First-principles data

| Crystal | Case | Functional | Remark | Decadic logarithm of the uptake rate ratio r(Cu(111))/r(SiO2) at 250 °C | Decadic logarithm of the uptake rate ratio r(Cu(111))/r(SiO2) at 400 °C | Decadic logarithm of the uptake rate ratio r(Cu(111))/r(SiO2) at 550 °C |
|---|---|---|---|---|---|---|
| bare Cu(111) vs. a-SiO2 (4.1 OH/nm²) | initial uptake of TiI4 with no inhibitor, precursor at 10 Pa | transition-state theory on r²SCAN+rVV10 (no better than guessing on published processes) | this method missed its lab check on sticking probabilities; first steps on ideal surfaces, not a film's selectivity; one patch of a glass that a learned potential made; the slab has a lower form; this approach missed its lab check on selectivity; uptake on Cu(111) may be too high; uptake on SiO2 may be too low | 2.6 | 3.3 | 3.7 |